Simulation summary

compound; symmetry; case; functional; remark; result
bare NiAl(110); -; "surface Ni atom (bonded to 6 Al and 4 Ni, and to C of the adsorbate; level with the adsorbate-free surface's top heavy atom) beside adsorbed MgCp2 (with a ligand detached from its metal), coverage 1.08 per nm²"; RPBE ΔSCF on r2SCAN+rVV10 geometries; "its lab check passed, but had no case like this; partly dissociated, with a bond stretched by over 18%"; "Ni 2p3/2 core-level binding energy relative to E_F (calibrated against one experimental peak) 852.73 eV; nickel 2p3/2 core-electron binding energy shift (ΔCEBE) from the same level in the substrate -0.14 eV"
β-gallium oxide; C2/m; Li-N pair (Li_Ga–N_O), charge 0, spin 1/2, on the O site with 3 Ga at a mean 1.91 Å and the Ga site with 6 O at a mean 2.00 Å, about C1 symmetry, nucleus: Ga with 4 O at 1.80 to 1.96 Å, 2.78 Å from the atom with the most spin; PBEsol on HSE06 geometries; -; "e²qQ/h for ⁶⁹Ga 42.9 MHz; net unpaired spin inside the atomic Voronoi polyhedron 0.001 electrons"
quartz-type germanium dioxide; -; Y-H pair (Y_Ge–Hᵢ), charge +1, spin 1/2, about C1 symmetry, nucleus: Y with 7 O at 2.01 to 3.03 Å, part of the defect, 3.03 Å from the atom with the most spin; r2SCAN on HSE06 geometries; "a lower, rearranged state exists; the isotropic part lacks core polarization"; "isotropic HFCC of ⁸⁹Y 0.73 MHz; ⁸⁹Y uniaxial hyperfine constant (A∥ − a_iso)/2 -0.04 MHz"
molybdenum; Im3̄m; decohesion at a (100) layer of selenium atoms substituting for molybdenum, 2.52 Se atoms/nm² (1 per 4 primitive surface cells), charge-neutral supercell, cleaved between atomic layers 1.58 Å apart; r2SCAN; r2SCAN probably overstates the clean faces' magnetism; cleavage stress σ at an opening of 2.2 Å (unrelaxed) 10.3 GPa